DFT results

We ran HSE06+BSE on LaAlSiO5 [C2/c] (remark: doubtful) and found that its binding energy of the lowest direct exciton is 1.539 eV and its energy of the lowest bright exciton is 5.797 eV.
We ran HSE06+BSE on Al<sub>3</sub>GaO<sub>4</sub> [C2, monoclinic] (+2% (001) biaxial strain) and found that its binding energy of the lowest direct exciton is 0.675 eV, its energy of the lowest bright exciton is 3.095 eV, its onset of strong absorption (10 per μm) is 2.929 eV, its reflectance at 589 nm is 15.64 % and its refractive index at 589 nm is 2.309.
When C6H16O4P2 [P-1] (at 4 GPa) is calculated with HSE06+BSE, the binding energy of the lowest direct exciton is 0.738 eV, the energy of the lowest bright exciton is 4.599 eV and the refractive index at 589 nm with excitons is 1.906.
We ran HSE06+BSE on COSe [R3m, rhombohedral] (+4.5% biaxial (10-10) strain at constant perpendicular cell length) and found that its binding energy of the lowest direct exciton is 3.931 eV and its energy of the lowest bright exciton is 3.838 eV.
We ran HSE06+BSE on MgP<sub>2</sub>O<sub>6</sub> [C2/m, monoclinic] and found that its binding energy of the lowest direct exciton is 1.111 eV, its energy of the lowest bright exciton is 6.263 eV, its onset of strong absorption (10 per μm) is 6.071 eV, its reflectance at 589 nm is 6.652 % and its refractive index at 589 nm is 1.695. Measurements on MgP2O6 (amorphous) find a refractive index of 1.4974 (at 546.06 nm, melt-quenched glass).
When CsHgSbCl<sub>6</sub> [P312, trigonal] is calculated with G0W0+BSE, the binding energy of the lowest direct exciton is 1.296 eV, the energy of the lowest bright exciton is 3.618 eV and the refractive index at 589 nm with excitons is 1.849.
We ran G0W0+BSE on C7H3ClN2O2 [P-1] (at 1.5 GPa) and found that its binding energy of the lowest direct exciton is 2.903 eV, its energy of the lowest bright exciton is 4.388 eV and its refractive index at 589 nm with excitons is 1.799.
When PbTiAs<sub>2</sub>O<sub>8</sub> [C2/m, monoclinic] (+1.5% (010) biaxial strain) is calculated with HSE06+BSE, the binding energy of the lowest direct exciton is 0.915 eV and the refractive index at 589 nm with excitons is 2.155.
We ran HSE06+BSE on scheelite-type CaMoO<sub>4</sub> (at p = 8 GPa) and found that its binding energy of the lowest direct exciton is 1.227 eV, its energy of the lowest bright exciton is 4.035 eV and its refractive index at 589 nm with excitons is 2.133. Experimentally, CaMoO4 (powellite, tetragonal, I41/a) at ambient pressure has a refractive index of 1.974 (at 589 nm).
We ran HSE06+BSE on RaMnSO<sub>6</sub> [P312, trigonal] (at p = 6 GPa) and found that its binding energy of the lowest direct exciton is 1.744 eV.
We ran G0W0+BSE on CS14 [R-3m] (at 2 GPa) and found that its binding energy of the lowest direct exciton is 1.011 eV and its refractive index at 589 nm with excitons is 2.457.
We ran HSE06+BSE on BiF<sub>3</sub> [P6<sub>3</sub>/mmc, hexagonal] (at p = 5 GPa) and found that its binding energy of the lowest direct exciton is 0.784 eV, its energy of the lowest bright exciton is 6.161 eV, its onset of strong absorption (10 per μm) is 5.931 eV, its reflectance at 589 nm is 12.33 % and its refractive index at 589 nm is 2.082. Measurements on BiF3 (cubic, Fm-3m) at ambient pressure find a refractive index of 1.74 (at 589 nm).